Calculated properties

wurtzite AlN(0001) capacitor with short-circuited Ni(001) electrodes, single-domain slab with 8 cation planes, fcc nickel strained to fit it, atomically abrupt interfaces, plane 1 at the tail end of the polarization vector / r²SCAN+rVV10 (remark: not checked against measurements; the electrode is strained by up to 5.8%) / out-of-plane polar displacement of cations relative to anions in cation layer 1 0.57 Å / out-of-plane polar displacement of cations relative to anions in cation layer 2 0.59 Å / out-of-plane polar displacement of cations relative to anions in cation layer 3 0.59 Å / out-of-plane polar displacement of cations relative to anions in cation layer 4 0.59 Å / out-of-plane polar displacement of cations relative to anions in cation layer 5 0.59 Å / out-of-plane polar displacement of cations relative to anions in cation layer 6 0.59 Å